{"compound": "CaMgLa2O5", "space_group": "Immm", "method": "r²SCAN", "harmonic mean of the directional hole effective masses [m_0]": 1.376}
{"compound": "C2H6Cd", "space_group": "P21/c", "system": "at 2 GPa", "method": "r2SCAN+D3(BJ)", "harmonic mean of the directional hole effective masses [m_0]": 1.695}
{"compound": "C6H6N2O4S", "space_group": "Cc", "system": "at 4.5 GPa", "method": "GLLB-SC", "remark": "doubtful", "harmonic mean of the directional hole effective masses [m_0]": 2.307}
{"compound": "ordered CdS0.25Te0.75", "space_group": "P-43m", "system": "on the lattice of Hg4STe3", "method": "r2SCAN+D3(BJ)", "harmonic mean of the directional hole effective masses [m_0]": 0.224}
{"compound": "C18H12N4", "space_group": "P-1", "system": "+3% biaxial strain in the (001) plane", "method": "HSE06+D3", "remark": "doubtful", "harmonic mean of the directional hole effective masses [m_0]": 1.180}
{"compound": "C6H3Cl3", "space_group": "C2/c", "method": "LDA (VWN)", "harmonic mean of the directional hole effective masses [m_0]": 2.069}
{"compound": "davemaoite (calcium metasilicate)", "space_group": "Pm-3m", "system": "at 6 GPa", "method": "AM05", "harmonic mean of the directional hole effective masses [m_0]": 0.837}
{"compound": "C2H18ZnN2O12S2", "space_group": "P-1", "system": "at 1 GPa", "method": "r2SCAN+rVV10+SOC", "remark": "doubtful", "harmonic mean of the directional hole effective masses [m_0]": 4.869}
{"compound": "bismuth tungstate", "space_group": "Aea2", "system": "-1% biaxial strain in the (100) plane", "method": "HSE06", "remark": "doubtful", "harmonic mean of the directional hole effective masses [m_0]": 5.769}
{"compound": "In4AlP4Sb", "space_group": "Imm2", "system": "at 1 GPa", "method": "PBEsol", "remark": "doubtful", "harmonic mean of the directional hole effective masses [m_0]": 0.125}
{"compound": "C18H10Cl2O2S2", "space_group": "P-1", "system": "+0.75% uniaxial strain along [100]", "method": "r2SCAN+D3(BJ)", "remark": "doubtful", "harmonic mean of the directional hole effective masses [m_0]": 5.030}
{"compound": "Ca3Mg2Cu2As4", "space_group": "P-3m1", "method": "optB88-vdW", "harmonic mean of the directional hole effective masses [m_0]": 0.109}